Formula; Case; Functional; Remark; Result
O-vacancy center plus extra H in the near-interface region of the Si4O5N2/Si(001) structure; 0.6 Å from interface 2 on the Si side; HSE; "one site in one model; a nearby site is lower; a lower state of another sort isn't counted; not checked against measurements"; passivation reaction energy (negative if exothermic) exchanging atoms with H2 molecules (Fermi level at mid-gap of Si) 0.48 eV
an N dangling bond (backed by two Ga and one Al) with added H near the interface of Si3N4 on the polar faces of Al0.25Ga0.75N; 1.0 Å into the Al0.25Ga0.75N from interface 2, the N face, (000-1), of Al0.25Ga0.75N against Si3N4; HISS; "one site in one model; the defect moves or rebonds away from this site; a lower structure may be missing; not checked against measurements"; passivation reaction energy (negative if exothermic) exchanging atoms with H2 molecules (Fermi level at mid-gap of Al0.25Ga0.75N) -1.32 eV
Si on Ga's site with added H near the interface of SiO2 on the polar faces of GaN; 3.3 Å into the GaN from interface 1, the Ga face, (0001), of GaN against SiO2; HSE; "one site in one model; not checked against measurements"; passivation reaction energy (negative if exothermic) exchanging atoms with H2 molecules (Fermi level at mid-gap of GaN) 0.60 eV
P on Si's site with added H near the interface of HfO2/SiO2 on Si(001); 7.2 Å deep in Si, interface 1, top SiO2/Si(001) interface; HSE; "one site in one model; the passivant doesn't stay bonded at the defect; not checked against measurements"; passivation reaction energy (negative if exothermic) exchanging atoms with H2 molecules (Fermi level at mid-gap of Si) 1.20 eV
Si-site Se complexed with H in the vicinity of the Si(001)–SiO2 interface; 3.7 Å from interface 1 on the Si side; HSE; "one site in one model; not checked against measurements"; passivation reaction energy (negative if exothermic) exchanging atoms with H2 molecules (Fermi level at mid-gap of Si) -0.40 eV